First-principles data

Compound; Space group; Method; Harmonic mean of the directional hole effective masses [mₑ]
ZnSrO2; P3_121; DFT (LDA); 2.897